Simulation summary

r²SCAN predicts that a single Sn impurity atom in glassy SiOₓ with x = 1.5 (charge state 0, averaged over cells) (remark: the glass is a bond-switching model; an electronic state is unsure) has a transition-state total magnetic moment for migration of 0 μB, a nearest-neighbor distance of Sn at the transition state of migration of 2.33 Å and a host strain energy at the saddle point of the hop of 1.53 eV.
HSE predicts that an adatom of Ni on free-standing monolayer 2H-MoS2 (remark: such sites, shapes and spins missed their lab check) has a M_tot (spin only, q = +1) of 1 μB, a nearest-neighbor distance of the Ni atom (to S) in the +1 charge state of 2.24 Å, a height of the Ni atom above the outermost atomic plane (q = +1) of 1.24 Å, a Ni Bader charge, charge state +1 of 0.64 e, a M_tot (spin only, q = 0) of 0.0 μB and a nearest-neighbor distance of the Ni atom (to S) in the 0 charge state of 2.11 Å.
HSE predicts that model 2 of an O vacancy with added 2 H near the a-SiO₂/a-InGaZnO₄ interface (in the amorphous SiO₂, 0.5 Å away from interface 2) (remark: one site in one model) has a net magnetic moment (spin only) in charge state +2 of 0.00 μB.
HSE gives Ti adsorbed on free-standing monolayer 1T-SnSe₂ (remark: the same atoms are lower as another defect; the spin is unsure; a carrier spreads over the cell; such sites, shapes and spins missed their lab check) a M_tot (spin only, q = 0) of 0.0 μB.
HSE predicts that Al on In's site with added H near the interface of amorphous Al2O3 on amorphous In3GaZn2O8 (6.6 Å into the amorphous In3GaZn2O8 from interface 1) (remark: one site in one model) has a net magnetic moment (spin only) in charge state +1 of 0.00 μB.
HSE predicts that O vacancy with added N near the amorphous HfO₂/amorphous InGaZn₄O₇ interface (in the amorphous HfO₂, 1.0 Å away from interface 1) (remark: one site in one model) has a net magnetic moment (spin only) in charge state +3 of 2 μB, a shortest bond distance from the N atom, to a neighbouring O, charge state +3 of 1.221 Å, an intrinsic atomic orbital charge, N atom, q = +3 of -0.15 e and a peak single-atom spin from Hirshfeld population analysis, on N, in the +3 charge state of 1.00 μB.
HSE gives O vacancy with added S near the amorphous Al₂O₃/amorphous InGaZnO₄ interface (in the amorphous Al₂O₃, 1.2 Å away from interface 1) (remark: one site in one model) a net magnetic moment (spin only) in charge state +2 of 0.00 μB, a shortest bond distance from the S atom, to a neighbouring O, charge state +2 of 1.68 Å and an intrinsic atomic orbital charge, S atom, q = +2 of 0.35 e.
HSE predicts that H interstitial close to the Si(111)/SiO₂ interface (depth of 0.1 Å in amorphous SiO₂ from interface 2, 2 Si neighbor(s) in charge state +1, 1 Si neighbor(s) in charge state -1) (remark: one site in one model) has a net magnetic moment (spin only) in charge state -1 of 0.00 μB, a shortest bond distance from the H atom, to a neighbouring Si, charge state -1 of 1.527 Å and an intrinsic atomic orbital charge, H atom, q = -1 of -0.19 e.
HSE predicts that an N vacancy close to the Si₃N₄/GaN interface for the two polar orientations of GaN (1.4 Å into GaN from interface 1, Ga-polarity (0001) face of GaN touching Si₃N₄, 4 bonds to Ga) (remark: one site in one model) has a net magnetic moment (spin only) in charge state +1 of 0.00 μB and a closest Ga–Ga distance across the vacancy at charge +1 of 3.03 Å.
HSE predicts that C on As's site in free-standing monolayer arsenene (buckled honeycomb) (remark: such sites, shapes and spins missed their lab check) has a M_tot (spin only, q = +1) of 0.0 μB, a nearest-neighbor distance of the C atom (to As) in the +1 charge state of 1.94 Å, a C Bader charge, charge state +1 of -1.02 e, a M_tot (spin only, q = 0) of 1 μB, a nearest-neighbor distance of the C atom (to As) in the 0 charge state of 1.97 Å and a C Bader charge, charge state 0 of -1.05 e.
HSE predicts that an O vacancy near the interface of SiO2 on 4H-SiC(11-20) (2.0 Å into the amorphous SiO2 from interface 1, at a site bonded to 2 Si) (remark: one site in one model) has a net magnetic moment (spin only) in charge state +1 of 1 μB, a closest Si–Si distance across the vacancy at charge +1 of 2.57 Å and a peak single-atom spin from Hirshfeld population analysis, on Si, in the +1 charge state of 0.28 μB.
HSE gives free-standing 2H-WS₂ monolayer containing Cr_W beside V_S (remark: may be a broken-symmetry spin state; such sites, shapes and spins missed their lab check) a M_tot (spin only, q = -1) of 1 μB.
HSE gives O vacancy with added N near the amorphous HfO₂/amorphous In₂O₃ interface (in the amorphous In₂O₃, 2.4 Å away from interface 1) (remark: one site in one model) a net magnetic moment (spin only) in charge state -1 of 0.00 μB, a shortest bond distance from the N atom, to a neighbouring In, charge state -1 of 2.084 Å and an intrinsic atomic orbital charge, N atom, q = -1 of -0.96 e.
HSE predicts that a Si dangling bond (backed by two Si and one O) with Sb in place of the Si near the interface of HfO2 on Si(001) (distance from interface 1 0.5 Å, within Si, upper (001) face adjoining HfO₂) (remark: one site in one model) has a net magnetic moment (spin only) in charge state 0 of 0.00 μB, a shortest bond distance from the Sb atom, to a neighbouring O, charge state 0 of 2.018 Å and an intrinsic atomic orbital charge, Sb atom, q = 0 of 0.61 e.
HSE predicts that an adatom of Cr on free-standing monolayer h-BN (remark: such sites, shapes and spins missed their lab check) has a M_tot (spin only, q = +1) of 5 μB, a nearest-neighbor distance of the Cr atom (to N) in the +1 charge state of 2.13 Å, a Cr Bader charge, charge state +1 of 0.86 e, a M_tot (spin only, q = 0) of 6 μB, a nearest-neighbor distance of the Cr atom (to B) in the 0 charge state of 3.97 Å and a Cr Bader charge, charge state 0 of 0.03 e.
HSE predicts that O-deficient site (V_O) with 2 H added, close to the monoclinic HfO₂(001)/a-SiO₂ interface (0.5 Å from interface 2, on the monoclinic HfO₂ side) (remark: one site in one model) has a net magnetic moment (spin only) in charge state +2 of 0.00 μB.